Within RPBE//r2SCAN+rVV10, the reaction Ga* + 3 F* + 3 Hacac(g) → Ga(acac)3(g) + 3 HF(g) at the added Ga atom (originally bonded to 6 F) on GaF3 (01-12) with one GaF3 unit added (2.01 nm² cell) (remark: r2SCAN+rVV10 missed its lab check on which materials etch) is found to have a ΔE_rxn per atom removed (overall reaction) of 0.78 eV.
Within r2SCAN ΔSCF on r2SCAN+rVV10 geometries, an I atom (bonded to Ti, and to Al of the surface; one of 2 alike) of intact adsorbed TiI4 on clean NiAl(110) surface (coverage 1.08 per nm²) (remark: its lab check passed, but had no case like this; at best metastable, as a reacted form is lower) is found to have an EB(I 3d5/2) (EF = 0, calibrated to one experimental line) of 619.42 eV.
Within rev-vdW-DF2, the surface reaction cyclo[CH(SiI)CHCHCHCH](ads) → Cp(ads) + SiI(ads) on δ-Ni2Si(100) with Ni termination (b < a < c setting) (remark: this method missed its lab check) is found to have a forward activation barrier from the adsorbed reactant of 0.58 eV.
an isolated slab with 8 metal-atom layers built from bulk ferroelectric Pca21 HfO2 in the (101) orientation (polar axis c, at -3% biaxial strain, bare, faces named by its polarization as cut) was studied in r2SCAN+rVV10 (remark: not checked against measurements; the film left that phase as it relaxed, and what it became depends on the search), where its eff. coordination no., cation layer 1 from the positive-polarization side equals 4.6, its eff. coordination no., cation layer 2 from the positive-polarization side equals 6.4, its eff. coordination no., cation layer 3 from the positive-polarization side equals 6.2, its eff. coordination no., cation layer 4 from the positive-polarization side equals 6.4, its eff. coordination no., cation layer 5 from the positive-polarization side equals 6.4 and its eff. coordination no., cation layer 6 from the positive-polarization side equals 6.2.
Within LAK + Landauer transport, interstitial O at the asymmetric 35.4° grain boundary (1 -4 1)/(-11 -4 5) (Σ27) in fcc Rh (site ranked 46 of 146 from the most stable by a learned potential, 1.09 solute atoms per nm²) (remark: the same calculation in r2SCAN missed its lab check on pure metals' clean boundaries) is found to have a ΔγGB (specific resistance change from the clean GB) of 0.026 fΩ m², a specific resistance of 0.458 fΩ m², an average probability that an electron coming from the (1 -4 1) grain is reflected of 52.4 %, an average probability that an electron coming from the (-11 -4 5) grain is reflected of 51.9 % and a ballistic Landauer conductance per unit area of 1.138 ×10¹⁵ S/m².
Ethanethiol adsorbed on bare Ru(0001) (1.01 nm² cell) was studied in rev-vdW-DF2//r2SCAN+rVV10 (remark: this method missed its lab check on desorption), where its adsorption energy for molecular (undissociated) adsorption, negative if favourable equals -1.69 eV.
the loss of H⁺ and 2 H2O from [VOF2(OH)(H2O)2] to form [VO2F2]⁻ in water was studied in r2SCAN-D4/SMD//B3LYP-D4 with no outer waters and a literature proton hydration energy (remark: the same calculation in ωB97M-V/SMD missed its lab check; the method's mean absolute error on like measurements is 4.0 log units), where its ionisation constant pKa at 25 °C equals -3.2.
interstitial H in a stack of amorphous HfO2 between Pt(111) electrodes (8.9 Å from the electrode's outer plane at interface 1, in the amorphous HfO2, 9.9×10¹³ per cm²) was studied in DFT-HSE06 (remark: one site in one model; the charge is unsure; run without spin), where its charge state at the electrode Fermi level equals 1 e.
Within scalar-relativistic MP2, an isolated pair of neutral B and Mo atoms (lowest electronic state found, head-on collision, by centre-of-mass energy) (remark: not checked against measurements) is found to have a minimum internuclear distance at a collision energy of 1 eV of 1.403 Å, a minimum internuclear distance at a collision energy of 3 eV of 1.338 Å, a minimum internuclear distance at a collision energy of 10 eV of 1.202 Å, a minimum internuclear distance at a collision energy of 30 eV of 1.017 Å, a minimum internuclear distance at a collision energy of 100 eV of 0.790 Å and a minimum internuclear distance at a collision energy of 300 eV of 0.578 Å.
Within transition-state theory on CCSD(T)//PBE0-D3(BJ) with Lindemann falloff, the gas-phase reaction Al(dmap)I2 → Al(CH3N(CH2)CH3)I2 + CH3CHO (dmap: 1-dimethylamino-2-propoxide) (remark: the same calculation in ωB97M-V missed its lab check on main-group rates; the saddle lies below the separated products) is found to have a log10(k/s⁻¹) at 300 °C and 100 Pa N2 of -10.5.
Ru on C's site in WC (P-6m2) was studied in DFT-r2SCAN (remark: not checked against measurements), where its heat of solution of ruthenium (references: bulk Ru, diamond-phase carbon) equals 7.83 eV.
One HF molecule in fluorinated silicate glass (SiOF) containing 7 at.% F (Si36F8O68 cell) (at one cell's bottleneck, in a ring of 7 Si and 7 O atoms, centred 2.06 Å from the nearest atom of the undisturbed glass, closest contact H to O 1.77 Å) was studied in transition-state theory on r2SCAN+rVV10 (remark: not checked against measurements; the glass is a bond-switching model; uncertain by an order of magnitude or more; a real film may be far more permeable), where its decimal logarithm of the permeability P (mol m⁻¹ s⁻¹ Pa⁻¹) of that simulation cell in the dilute-gas limit at 200 °C equals -15.0, its decimal logarithm of the permeability P (mol m⁻¹ s⁻¹ Pa⁻¹) of that simulation cell in the dilute-gas limit at 400 °C equals -14.9 and its decimal logarithm of the permeability P (mol m⁻¹ s⁻¹ Pa⁻¹) of that simulation cell in the dilute-gas limit at 900 °C equals -14.7.
the aqueous [FeCl4]²⁻ ion (tetrahedral, quintet) was studied in ωB97M-V/SMD//B3LYP-D4 with no outer waters, where its highest occupied orbital eigenvalue εH equals -7.995 eV, its energy of the lowest unoccupied molecular orbital (which may be diffuse) equals 0.859 eV, its implicit-solvent free energy of solvation equals -698.4 kJ mol⁻¹ and its magnitude of the dipole moment with the center of mass as origin equals 0.02 D.
Within rev-vdW-DF2//r2SCAN+rVV10, the reaction [C4H10O3P]H* + MoOCl4 → [C4H10O3P]MoOCl3* + HCl at a full inhibitor layer of butylphosphonic acid (bound by BuPO3H2 → PC4H10O3* + ½ H2; 5.4 per nm²) on bare W(110) (1.48 nm² cell) (remark: not checked against measurements; from a constrained structure, not a true saddle; its electronic state is in doubt) is found to have an ETS relative to the separated reactants of 1.40 eV.
Within B3LYP-D4/C-PCM, the second intermediate in the aqueous cleavage of the B-O bond of BF2-OSi(OH)3 (a cluster model of borosilicate glass) by F⁻ (3 further explicit waters, etchant at 1 mol/L, associative path; at this point: adduct) is found to have a B–O_LG distance (LG: leaving group) of 1.571 Å.
Within LAK on r2SCAN geometries, a Ga atom (bonded to 4 O; 3.68 Å from the defect) at an O vacancy holding one H (charge +1; as H on metal; the missing O was bonded to 3 In; nearest metals In at 2.2 Å, In at 2.2 Å, In at 3.0 Å, Zn at 3.2 Å and In at 3.7 Å) in amorphous InGaZnO4 with a low mass density of 4.75 g cm⁻³ (remark: such values missed their lab check; a learned potential made the glass) is found to have a ⁷¹Ga quadrupolar coupling constant C_Q of 19.5 MHz.
Within transition-state theory with Eckart tunneling on PW6B95-D3(BJ)//ωB97X-D3(BJ), the gas-phase reaction WCl5 + cyclo[NHSiH2NHSiH2] → W(cyclo[NSiH2NHSiH2])Cl4 + HCl (second reactant: a molecular model of a silazane ring of two Si; surface modeled: silicon nitride) (remark: not checked against measurements; a structure keeps a stray imaginary mode; overstated, as the saddle lies below the reactants; strong spin-orbit coupling is left out) is found to have a log10 k at 100 °C (high-pressure limit, k in cm³ molecule⁻¹ s⁻¹) of -13.4, a log10 k at 200 °C (high-pressure limit, k in cm³ molecule⁻¹ s⁻¹) of -13.7, a log10 k at 300 °C (high-pressure limit, k in cm³ molecule⁻¹ s⁻¹) of -13.9 and a log10 k at 400 °C (high-pressure limit, k in cm³ molecule⁻¹ s⁻¹) of -14.0.
the gas-phase ion-pair formation e⁻ + HCOOMe → OCH3⁻ + HCO⁺ + e⁻ (parent molecule: methyl formate) was studied in CCSD(T)//ωB97X-D3(BJ) (remark: not checked against measurements), where its 0 K thermochemical threshold energy equals 10.83 eV.
Interstitial Fe in rutile SnO2 (P42/mnm) (charge +3, 5 unpaired electrons) was studied in r2SCAN + T-matrix (remark: not checked against measurements; the defect's scattering is probably a little low; a weak resonance can come from the cell's size; leaves out scattering by the defect's spin or reorientation), where its ν_res for phonon scattering equals 1.8 THz.
Within RPBE ΔSCF on r2SCAN+rVV10 geometries, an O atom (bonded to C) of intact adsorbed CO on Ir(111), with a quarter layer of O in fcc hollows (2×2) (coverage 0.98 per nm²) is found to have an EB(O 1s) (EF = 0, calibrated to one experimental line) of 532.08 eV.
one hydrogen atom introduced into the amorphous Ti60Ni40 structure (in one cell, at the highest saddle of the easiest endless path, with nearby atoms Ni 1.59, Ti 1.87, Ti 1.97, Ti 1.97 Å away) was studied in DFT-r2SCAN (remark: a learned potential made the glass), where its H net atomic charge (Bader partitioning) equals -0.59 e, its approximate partial volume of H equals 3.0 Å^3, its change in the cell's magnetic moment on adding H equals 0.12 μB and its maximum host-atom displacement (Ti atom) equals 0.13 Å.
Within DFT-r2SCAN, the junction with 4 monolayers of bcc Mo(110) between two fcc Ir(111) electrodes (listed from the bottom up, matched at 15:14:15 surface cells, strained by up to 1.4%, each crystal's close-packed rows turned from the last one's by 11° then 11°, the two leads aligned) (remark: an idealized interface) is found to have an areal Bader charge density of the bottom Ir of -4.9 e/nm², a net charge per unit area of the Mo from Bader analysis of 9.8 e/nm² and a net sheet charge density of the upper Ir (Bader partitioning) of -4.9 e/nm².
I atom loss from gaseous AlFI2 to form AlFI was studied in PBE0-D3(BJ)//ωB97X-D3(BJ) (remark: not checked against measurements), where its 0 K bond dissociation energy equals 3.34 eV.
wurtzite AlN with B on 16.7% of the cation sites ((0001) film at -2% biaxial strain, one quasi-random Al40B8N48 cell) was studied in DFT (LDA) (remark: not checked against measurements), where its lattice parameter a equals 2.942 Å and its unit-cell edge c equals 4.870 Å.